Calculated properties

zinc-blende indium monophosphide, Ga diffusing interstitially, charge state +1; RPA+ on r2SCAN's orbitals; activation energy for 3D migration 1.04 eV
tetragonal Au2BaO8Sr4 (space group #139), Au_Ba defect; r2SCAN with HSE06 band edges (remark: further charges may be stable); photoluminescence linewidth at 300 K for recombination of a conduction-band electron with the defect in charge state 0 0.43 eV
RbSn2(PO4)3 (space group R-3), Al on Sn's site, site 6c at 0 0 0.15; r2SCAN with HSE06 band edges (remark: further charges may be stable); ZPL position for electron capture by a center of charge 0 3.69 eV; relaxation energy for electron capture in charge state 0 1.56 eV; average phonon energy for electron capture in charge state 0 84 meV; HR factor S, lower limit (e⁻ capture, charge state 0) 18.5; classical energy barrier to non-radiative electron capture by the defect in charge state 0 0.72 eV; emission maximum assuming radiative electron capture by a center of charge 0 2.12 eV
AgMg2InTe4 (space group I-42m), samarium dopant on a silver site; r2SCAN+rVV10 with HSE06 band edges (remark: further charges may be stable); ZPL energy for hole capture by the +1 charge state 1.45 eV; lattice reorganization energy λ (h⁺ capture, initial q = +1) 0.13 eV; emission peak energy for radiative hole capture in charge state +1 1.32 eV; PL FWHM (300 K, hole capture, initial charge +1) 0.19 eV
trigonal Rb2HfF6 (rubidium hexafluorohafnate(IV)) (space group #164), (10-10) slab, outermost layer Rb, subsurface F; r²SCAN; surface formation energy 0.21 J m-2
rhombohedral O24P6Ti3W (space group #146), Ti_W defect; r2SCAN with HSE06 band edges; transition level ε(-2/-1) measured from the VBM 1.38 eV; transition level ε(-2/-1) measured down from the CBM 2.55 eV
In3GaSb4 (space group I-42m), (101) surface, ending in Sb over In, from the bulk band edges; HSE; IP 4.57 eV
LaRhO3 (space group Pnma), (100) surface, ending in 2 O over La; r²SCAN; surface formation energy 1.51 J m-2
monoclinic FLuO3Se (space group #11), H_i defect, optimal growth conditions for forming the defect; r2SCAN with HSE06 band edges; defect formation enthalpy with the Fermi energy at midgap 1.33 eV
wolframite-type MgWO4 (space group P2/c), Al on Mg's site, in the growth that favours it most; r2SCAN with HSE06 band edges (remark: further charges may be stable); defect formation enthalpy with the Fermi energy at midgap -0.61 eV
tetragonal SrCu2(BO3)2 (strontium copper borate) (space group #121), (103) slab, outermost layer O, subsurface Cu, from the bulk band edges; HSE; IP 5.75 eV
Nb3Si2 (space group P4/mbm), dilute Au solute; r²SCAN (remark: it replaces Nb); enthalpy of dissolution per solute atom at saturation -0.04 eV; solute misfit volume -1.4 Å³ per solute atom
rutile tin(IV) oxide, Cl_O defect; r2SCAN with HSE06 band edges; transition level ε(0/+1) measured down from the CBM 0.02 eV [measured: SnO2 (rutile, P42/mnm): defect level below the conduction band = 0.12 eV (for Cl, donor)]
orthorhombic Si2N2O (disilicon dinitride oxide) (space group #36), Vac_O–H_i; HSE (remark: shallow levels aren't counted); lower limit of the stable charge-state range -2 e
hexagonal ordered Hf0.75Zr0.25N (space group #194); r²SCAN; nearest-neighbour Hf–N distance 2.23 Å; nearest-neighbour Zr–N distance 2.34 Å
monoclinic ordered MnBr1.5Cl0.5 (space group #12); r2SCAN+U+rVV10; volume per atom 26.1 Å³/atom
2H-aluminium nitride, C_N–Ga_Al; HSE; binding energy Eb ((C_N–Ga_Al)⁺¹ formed from C_N⁺¹ + Ga_Al⁰, energy released on pairing) 0.23 eV; binding energy Eb ((C_N–Ga_Al)⁰ formed from C_N⁰ + Ga_Al⁰, energy released on pairing) 0.23 eV; binding energy Eb ((C_N–Ga_Al)⁻¹ formed from C_N⁻¹ + Ga_Al⁰, energy released on pairing) 0.26 eV
monoclinic CuLa4O7 (space group #12), neutral Vac_O defect, 2b lattice site, (x, y, z) = (0, 0.5, 0), O-rich chemical potential limit; r²SCAN; unrelaxed defect formation energy 3.25 eV; change in total magnetic moment 0.0 Bohr magnetons
orthorhombic B7WY3 (space group #63), neutral Vac_W defect, tungsten chemical potential at its upper limit; r²SCAN; unrelaxed defect formation energy 5.01 eV
monoclinic IrLa2LiO6 (space group #14), (010) slab, outermost layer O, subsurface O; r²SCAN; shift of the outer O atoms toward the vacuum, relative to the slab midplane -0.17 Å
orthorhombic CdCsSe3Y (space group #63), F_Se defect, 8f (0, 0.38, 0.54); r2SCAN+rVV10 with HSE06 band edges (remark: further charges may be stable); PL FWHM (300 K, hole capture, initial charge -1) 0.49 eV
tetragonal ZnGa2Se4 (zinc selenogallate) (space group #111), Vac_Ga defect, optimal growth conditions for forming the defect; r2SCAN with HSE06 band edges (remark: further charges may be stable); defect formation enthalpy with the Fermi energy at midgap 1.78 eV
cubic gallium monoarsenide, B_Ga–Vac_As; HSE (remark: the host may rearrange around B_Ga–v_As(-1); B_Ga–v_As can rearrange into a lower defect; shallow levels aren't counted); lower limit of the stable charge-state range -1 e
monoclinic Mg8Pd2Zn (space group #12), (100) slab, outermost layer a half layer of Zn, subsurface Mg; r²SCAN; shift of the outer Zn atoms toward the vacuum, relative to the slab midplane -0.35 Å
ErAu (space group Pm-3m), (111) surface, ending in Er over Au and, on the other side, ending in Au over Er; r²SCAN; surface energy γ̄ (mean of top and bottom surfaces) 1.23 J m-2; tensile surface stress averaged over both faces and all in-plane directions 1.5 N/m
fcc nickel (space group #225), vacancy-mediated vanadium diffusion on the Ni sublattice; r²SCAN; migration barrier for 3D diffusion 1.16 eV; highest transition-state energy among solute hops 0.96 eV; activation energy for diffusion 2.69 eV; E_f^vac 1.52 eV; Eb (solute–vacancy, positive = attractive) -0.01 eV [measured: Ni (phase not stated): activation energy of diffusion = 66.5 kcal/mol, or 2.88 eV (polycrystal, for V, 1073 to 1573 K, radiotracer)]
monoclinic AgO7P2V (space group #14), (100) slab, outermost layer O, subsurface O and P; r2SCAN+U; shift of the outer O atoms toward the vacuum, relative to the slab midplane -0.06 Å
Mg2Cu3Si (space group P63/mmc), dilute Ru solute; r²SCAN (remark: it replaces Cu; with a chemical potential of -0.28 eV for the replaced atom); solution energy referenced to the solute's elemental chemical potential -0.23 eV
tetragonal As4In2MgSn (space group #121), C_As defect; HSE; transition level ε(-1/0) measured from the VBM 0.03 eV; transition level ε(-1/0) measured down from the CBM 0.89 eV
CaMgB14 (space group Imma), Mg vacancy; HSE; transition level ε(+1/+2) measured from the VBM 0.26 eV; transition level ε(+1/+2) measured down from the CBM 1.52 eV; transition level ε(0/+1) measured from the VBM 0.64 eV; transition level ε(0/+1) measured down from the CBM 1.13 eV; transition level ε(-1/0) measured from the VBM 0.83 eV; transition level ε(-1/0) measured down from the CBM 0.94 eV
monoclinic B2Ba2CaO6 (space group #12), Si_B defect; r2SCAN with HSE06 band edges; ZPL energy for hole capture by the 0 charge state 3.59 eV; lattice reorganization energy λ (h⁺ capture, initial q = 0) 1.71 eV; ⟨ħω⟩ (h⁺ capture, initial q = 0) 80 meV; lower bound to the Huang-Rhys S factor for hole capture at a centre in charge state 0 21.3; ΔEb (classical, nonradiative hole capture, q = 0) 0.52 eV; emission peak energy for radiative hole capture in charge state 0 1.88 eV
cubic CrRh3 (space group #221), (111) slab, outermost layer CrRh3, subsurface CrRh3; r²SCAN; surface formation energy 2.17 J m-2